With ωB97M-V//ωB97X-D3(BJ), we obtain for gaseous RhMe3 (name: trimethylrhodium) (remark: not checked against measurements; spin-contaminated) a vertical detachment energy of the anion of 1.83 eV.
With B2GP-PLYP-D3(BJ)//ωB97X-D3(BJ), we obtain for gaseous RhF(NH2) (name: amidofluororhodium) (remark: not checked against measurements) a vertical detachment energy of the anion of 2.27 eV.
With PBE0-D3(BJ)//ωB97X-D3(BJ), we obtain for gaseous Fe(PF3) (name: (trifluorophosphine)iron) (remark: not checked against measurements) a vertical detachment energy of the anion of 1.12 eV.
Calculations on gaseous MnH(CO)3 (name: tricarbonylhydridomanganese) with CCSD(T)//ωB97X-D3(BJ) (remark: not checked against measurements; spin-contaminated) yield a vertical detachment energy of the anion of 2.01 eV.
Calculations on gaseous SiF4(thf) (name: tetrafluoro(tetrahydrofuran)silicon) with B2GP-PLYP-D3(BJ)//ωB97X-D3(BJ) (remark: not checked against measurements; the ion is at best metastable) yield a vertical detachment energy of the anion (weakly bound fragments) of 2.62 eV.
With ωB97M-V//ωB97X-D3(BJ), we obtain for gaseous PtOCl2 (name: dichlorooxoplatinum) (remark: not checked against measurements) a vertical detachment energy of the anion of 4.16 eV.
Calculations on gaseous FeH2(CO)4 (name: tetracarbonyldihydridoiron) with B2GP-PLYP-D3(BJ)//ωB97X-D3(BJ) (remark: not checked against measurements; the double hybrid and the other functionals disagree; spin-contaminated) yield a vertical detachment energy of the rearranged anion of 3.54 eV.
Calculations on gaseous AlH(NEtMe2) (name: (ethyldimethylamine)hydridoaluminium) with CCSD(T)//ωB97X-D3(BJ) (remark: not checked against measurements; more diffuse functions might bind the anion more; the ion is at best metastable) yield a vertical detachment energy of the anion (weakly bound fragments) of 0.31 eV.